Calculated properties

formula; system; theory; remark; isotropic part of the ⁸⁹Y hyperfine tensor [MHz]; ⁸⁹Y uniaxial hyperfine constant (A∥ − a_iso)/2 [MHz]
cubic yttrium oxide; V_Y defect, charge 0, spin 1/2, on the Y site with 6 O at a mean 2.28 Å, about C2 symmetry, nucleus: Y with 6 O at 2.16 to 2.57 Å, 2.57 Å from the atom with the most spin, mean of 2 alike; r2SCAN on HSE06 geometries; the isotropic part lacks core polarization; 1.67; -0.19